Simulation summary

r2SCAN+rVV10 gives a bilayer of BiTeCl (Cl-Bi-Te from the bottom) on BiTeCl (Te-Bi-Cl from the bottom) in AbC AbC stacking (sites lettered from the bottom, anions in capitals) (remark: not checked against measurements) a VBM relative to the vacuum level above (at 0.20 of the way from Γ to K) of -6.125 eV, a fraction of the VBM state localized on layer 1 from the bottom of 50 %, a fraction of the VBM state localized on layer 2 from the bottom of 50 %, a conduction band minimum at Γ relative to the top vacuum level of -4.076 eV, a layer 1 character of the conduction-band minimum (bottom layer = 1) of 50 % and a layer 2 character of the conduction-band minimum (bottom layer = 1) of 50 %.

r2SCAN+rVV10 predicts that monolayer H-MoTe2 on a polar monolayer of α-In2Se3-type Ga2Te3 (2×2 on √3×√3 cells, rotated by 30°, the polar layer strained to fit, the polar layer's dipole towards H-MoTe2, which lies on its fourfold side) (remark: not checked against measurements) has a valence band maximum relative to the vacuum above (at 0.47 of the way from Γ to K in the supercell's folded zone) of -4.529 eV, a fraction of the VBM state localized on layer 1 from the bottom of 100 %, a fraction of the VBM state localized on layer 2 from the bottom of 0.00 %, a CBM energy w.r.t. the top-side vacuum level, at M of the supercell BZ of -4.149 eV, a layer 1 character of the conduction-band minimum (bottom layer = 1) of 97 % and a layer 2 character of the conduction-band minimum (bottom layer = 1) of 3 %.

HSE06 on r2SCAN+rVV10 geometries predicts that an antiparallel bilayer of MoGe2N4 in AbBcBbA BaAcAaB stacking (sites lettered from the bottom, anions in capitals) (remark: not checked against measurements) has a valence band maximum at the Γ point with respect to the top-surface vacuum level of -5.817 eV, a fraction of the VBM state localized on layer 1 from the bottom of 50 %, a fraction of the VBM state localized on layer 2 from the bottom of 50 %, an energy of the conduction band bottom at K with the top-side vacuum level set to zero of -4.474 eV, a layer 1 character of the conduction-band minimum (bottom layer = 1) of 50 % and a layer 2 character of the conduction-band minimum (bottom layer = 1) of 50 %.

HSE06 on r2SCAN+rVV10 geometries predicts that an antiparallel bilayer of Bi2Te3 in AbCaB CbAcB stacking (sites lettered from the bottom, anions in capitals) (remark: not checked against measurements) has a VBM relative to the vacuum level above (at 0.04 of the way from Γ to K) of -5.422 eV, a fraction of the VBM state localized on layer 1 from the bottom of 49 %, a fraction of the VBM state localized on layer 2 from the bottom of 51 %, a conduction band minimum at Γ relative to the top vacuum level of -4.296 eV, a layer 1 character of the conduction-band minimum (bottom layer = 1) of 42 % and a layer 2 character of the conduction-band minimum (bottom layer = 1) of 57 %.

r2SCAN meta-GGA predicts that monolayer NbOClI in the NbOI2 structure with alternating Cl and I bridges and metal–metal dimers across the Cl bridges (relaxed from a polar start) (remark: not checked against measurements) has a vacuum-aligned VBM (upper-side vacuum) of -6.025 eV and a conduction band minimum relative to the top vacuum level of -4.962 eV.

rev-vdW-DF2 gives the antiparallel AbC BaaB stacking of a GaSe-prototype AlSe layer on a ZrS2 layer (sites lettered from the bottom, anions in capitals, strained to a common lattice) (remark: not checked against measurements) a vacuum-aligned VBM (upper-side vacuum) of -6.046 eV and a conduction band minimum relative to the top vacuum level of -5.404 eV.

r2SCAN meta-GGA predicts that an SnS-type monolayer of PbSnSSe (Sn and Se above, Pb and S below) (relaxed from a polar start) (remark: not checked against measurements) has a vacuum-aligned VBM (upper-side vacuum) of -4.726 eV and a conduction band minimum relative to the top vacuum level of -3.273 eV.

r2SCAN+rVV10 predicts that 4-layer GaSe with stacking sequence AbbA-BccB-CbbC-AccA (sites lettered from the bottom, anions in capitals) (remark: not checked against measurements) has a VBM relative to the vacuum level above (at 0.07 of the way from Γ to K) of -5.487 eV, a fraction of the VBM state localized on layer 1 from the bottom of 14 %, a fraction of the VBM state localized on layer 2 from the bottom of 36 %, a fraction of the VBM state localized on layer 3 from the bottom of 36 %, a fraction of the VBM state localized on layer 4 from the bottom of 14 % and a conduction band minimum at Γ relative to the top vacuum level of -3.771 eV.

optB86b-vdW gives a bilayer of α-In2Se3-type Ga2Te3 (fourfold side down) in AbBcA BcCaB stacking (sites lettered from the bottom, anions in capitals) (remark: not checked against measurements; rough, as the gap is nearly or fully closed; a layer's own planes slip at some shifts, so it may keep its form only by symmetry) a vacuum-aligned VBM (upper-side vacuum) of -5.236 eV and a conduction band minimum relative to the top vacuum level of -5.293 eV.

GGA-PBEsol gives an SnS-type monolayer of PbSnSe2 (Sn and Se above, Pb and Se below) (relaxed from a polar start) (remark: not checked against measurements) a vacuum-aligned VBM (upper-side vacuum) of -4.451 eV.

PBEsol with spin-orbit coupling predicts that In2SSe2 quintuple layer of α-In2Se3 type (Se-In-Se-In-S from the top) (the polar form is the one with its fourfold metal below, in the reversed form with its fourfold metal above, on the polar form's lattice) (remark: not checked against measurements) has a valence band maximum at the Γ point with respect to the top-surface vacuum level of -5.125 eV and a conduction band minimum at Γ relative to the top vacuum level of -4.202 eV.

r2SCAN+rVV10 gives a 6-layer stack of BN in Ab Ca Ab Bc Ab Bc stacking (sites lettered from the bottom, anions in capitals) (remark: not checked against measurements) a VBM relative to the vacuum level above (at 0.95 of the way from Γ to K) of -5.894 eV, a fraction of the VBM state localized on layer 1 from the bottom of 14 %, a fraction of the VBM state localized on layer 2 from the bottom of 79 %, a fraction of the VBM state localized on layer 3 from the bottom of 7 %, a fraction of the VBM state localized on layer 4 from the bottom of 0.00 % and a fraction of the VBM state localized on layer 5 from the bottom of 0.00 %.